First-principles data

compound, space group, case, theory, remark, result
tantalum molybdenum nitride TaMoN2, P3m1, -, DFT (PBEsol), -, electronic DOS in a window of about ±0.4 eV centered on the Fermi energy 0.330 states/eV per atom
TiNbSiGe, Cm, "Ta at the Ti position, on 1 of 8 sublattice sites", r2SCAN meta-GGA, -, electronic DOS in a window of about ±0.4 eV centered on the Fermi energy 0.476 states/eV per atom
cubic V3Si, -, "Zn at the Si position, 12.5% Zn doping", DFT (PBEsol), doubtful, electronic DOS in a window of about ±0.4 eV centered on the Fermi energy 1.201 states/eV per atom
Ti2SeS, Imm2, "Te substituting for Se, 25% Te", DFT (PBEsol), -, electronic DOS in a window of about ±0.4 eV centered on the Fermi energy 0.359 states/eV per atom
zirconium titanium nitride Zr3Ti4N7, Immm, "Sn at the Ti position (site 2 of 2), 25% Sn doping", DFT-LDA, -, electronic DOS in a window of about ±0.4 eV centered on the Fermi energy 0.363 states/eV per atom
Mg14MoGa intermetallic, Amm2, "neutral interstitial H atom, supercell of 32 atoms", DFT-LDA, -, electronic DOS in a window of about ±0.4 eV centered on the Fermi energy 0.469 states/eV per atom
LaHg intermetallic, P4/mmm, "Zn at the Hg position, biaxial ε∥ = +3% on (001), doping level 1/16", r2SCAN meta-GGA, -, electronic DOS in a window of about ±0.4 eV centered on the Fermi energy 1.082 states/eV per atom
Zr6NiTe2, P-62m, "Hf substituting for Zr (14-fold site), 16.7% Hf", DFT-LDA, -, electronic DOS in a window of about ±0.4 eV centered on the Fermi energy 0.694 states/eV per atom
Fe2PdPt5 intermetallic, Fmmm, -, DFT (PBE), -, "electronic DOS in a window of about ±0.4 eV centered on the Fermi energy 1.012 states/eV per atom; spin polarization around the Fermi energy -13.42 %; largest local magnetic moment (spin contribution) 3.116 μ_B; E_mix (ref. FePd3 and FePt3, both Pmmm) -22.77 meV/atom"
MAX-phase Ti2GaC, -, "neutral C vacancy, supercell of 32 atoms", DFT (PBEsol), -, electronic DOS in a window of about ±0.4 eV centered on the Fermi energy 0.471 states/eV per atom
TiNbCN, P4/mmm, "neutral Nb vacancy, 32-atom cell", DFT (PBE), -, electronic DOS in a window of about ±0.4 eV centered on the Fermi energy 0.377 states/eV per atom
orthorhombic PtSi, Pnma, -, r2SCAN meta-GGA, -, electronic DOS in a window of about ±0.4 eV centered on the Fermi energy 0.234 states/eV per atom
TaRe2 intermetallic, I4/mmm, "Nb at the Re position, on 1 of 18 sublattice sites", DFT (PBEsol), "doubtful: the k-mesh, or the interpolation on it, may be too coarse", electronic DOS in a window of about ±0.4 eV centered on the Fermi energy 0.633 states/eV per atom
Pd3AuSn2 intermetallic, P-3m1, "neutral Pd vacancy (14-fold site), supercell of 36 atoms", DFT (PBEsol), -, electronic DOS in a window of about ±0.4 eV centered on the Fermi energy 0.372 states/eV per atom
HfTiSSe3, P3m1, -, optB88-vdW, -, electronic DOS in a window of about ±0.4 eV centered on the Fermi energy 0.190 states/eV per atom
SnPb2SiGe4, Amm2, -, DFT (PBE), -, electronic DOS in a window of about ±0.4 eV centered on the Fermi energy 0.165 states/eV per atom